tetragonal ZrO$_2$ in P42/nmc with non-compensating O vacancies at 1.56% of the O sites (fully relaxed Zr$_{32}$O$_{63}$ supercell) was studied in r2SCAN+rVV10, where its average dynamical charge of Zr, Born (transverse) equals 5.41 e and its average dynamical charge of O, Born (transverse) equals -2.75 e.
A Zn atom (bonded to 5 O; 2.51 Å from the defect) at interstitial H (charge +1; as a hydroxyl; nearest metals Zn at 2.4 Å, Zn at 2.5 Å, Zn at 2.6 Å, Ga at 2.6 Å and In at 2.6 Å) in non-crystalline InGaZnO$_4$ formed by cooling at 270 kelvin per picosecond was studied in LAK on r2SCAN geometries (remark: such values missed their lab check; a learned potential made the glass), where its ⁶⁷Zn NMR quadrupolar coupling parameter C_Q equals 15.2 MHz.
the gas-phase reaction Ag(hfac) → Ag + hfac (hfac: hexafluoroacetylacetonato) was studied in PBE0-D3(BJ) (remark: not checked against measurements), where its DH_298 (bond dissociation enthalpy) equals 270.4 kJ/mol and its entropy change of the reaction at 298 K and 1 bar equals 144 J/(mol K).
CH$_3$CH(CH$_3$)CH(CH$_3$)CH$_3$* → CH$_3$CH(CH$_3$)C(CH$_3$)CH$_3$* + H* on the Al-terminated RuAl(100) surface was studied in harmonic transition-state theory on r2SCAN+rVV10//rev-vdW-DF2 (remark: the same calculation in rev-vdW-DF2 missed its lab check on barriers), where its log10 of the forward rate constant in s⁻¹ at 200 °C equals -5.8, its log10 of the forward rate constant in s⁻¹ at 300 °C equals -2.8, its log10 of the forward rate constant in s⁻¹ at 400 °C equals -0.7, its base-10 logarithm of the per-site reverse rate constant in s⁻¹ at 300 °C and unit coverages equals 2.4 and its log₁₀ of the surface reaction probability per collision from the gas phase at 300 °C equals -14.4.
Within r2SCAN-D4//ωB97X-D3(BJ), the loss of NiPr$_2$ from GeCl$_3$(NiPr$_2$) to give GeCl$_3$ in the gas phase (remark: not checked against measurements) is found to have a bond dissociation energy at 0 K of 2.68 eV.
An In atom (bonded to 6 O at 2.08 to 2.58 Å) in non-crystalline In-Ga oxide of metal composition In:Ga = 1:1 (undefected host, quenched structure no. 2) was studied in LAK on r2SCAN geometries (remark: such values missed their lab check, which had only other elements; a learned potential made the glass), where its ¹¹⁵In quadrupole coupling C_Q (eQV_zz/h) equals 307 MHz.
Within r2SCAN+rVV10, the reaction O-H* + O-ZnEt* → (O)2Zn* + C2H6 (later ligand exchange; following O-H* + ZnEt2 → O-ZnEt* + C2H6; the grafted Zn is bonded to one O and two OH of the surface) on hydroxylated α-Al2O3(0001), with 15.3 bridging OH per nm² (1.37 nm² cell) is found to have a ΔZPE‡ of -0.15 eV and a ZPE(separated products) − ZPE(initial state) of -0.04 eV.
A freestanding NW (wire axis ∥ [110], D = 1.83 nm) of cubic rhodium aluminide (RhAl) (space group Pm$\bar{3}$m, #221) (84 atoms per unit cell, composition Al$_{42}$Rh$_{42}$) was studied in DFT-r2SCAN, where its average bond length change upon relaxation from the ideal cut equals -0.7 % and its maximum internuclear distance across the wire equals 17.6 angstrom.
Within PBE0-D3(BJ)//ωB97X-D3(BJ), the gas-phase dissociative electron attachment e⁻ + Ta(NtBu)(NEt2)3 → Ta(NtBu)(NEt2)2 + NEt2⁻ (remark: not checked against measurements) is found to have a 0 K thermochemical limit for the reaction of 3.28 eV.
A Mo atom (in ClMoO2; bonded to 2 O and Cl, and to 2 O of the surface) of the adsorbed product of the step O-H* + MoO2Cl2 → O-MoO2Cl* + HCl on hydroxylated m-ZrO$_2$($\bar{1}$11) slab with 4.5 bridge-bonded OH per nm² of surface (surface coverage 0.75 nm⁻²) was studied in PBEsol ΔSCF on r2SCAN+rVV10 geometries (remark: its lab check passed, but had no case like this; its calibration, in a metal, may not carry over; the product may have lower forms; less sure, as electrons probably drifted into a level that the hole pulls down; functionals disagree widely; less sure for a transition metal in a compound), where its E$_B$(Mo 3d5/2) (adsorbate-free surface E$_{vac}$ = 0, calibrated to one experimental line) equals 236.80 eV.
An Al atom (bonded to 4 O at 1.73 to 1.85 Å; 2.0 Å from the defect's centre; 1.4 Å into the amorphous Al2O3 from the interface) at an O vacancy (charge +2; 0.5 Å into the amorphous Al2O3 from the interface) in a stack of amorphous HfO$_2$/amorphous Al$_2$O$_3$ heterostructure was studied in r2SCAN ΔSCF on HSE06 geometries (remark: atoms' shifts narrowly missed their lab check; one small model of the interface; includes a wider rearrangement of the stack; the frozen core made Al's shifts 12% off in test molecules), where its Al 2p chemical shift relative to the same atom in the absence of the defect equals 1.00 eV.
the fcc Ir(111) / one sheet of h-BN / fcc Ir(111) junction (listed from the bottom up, matched at 13:16:13 surface cells, strained by up to 1.2%, each crystal's close-packed rows turned from the last one's by 14° then 14°, the two leads twinned, taking the sheet's zigzag rows) was studied in r2SCAN+rVV10 (remark: an idealized interface), where its net Bader charge per unit area of the lower Ir equals -0.1 e/nm², its net Bader charge per area of the h-BN equals 0.1 e/nm² and its areal Bader charge density of the top Ir equals -0.1 e/nm².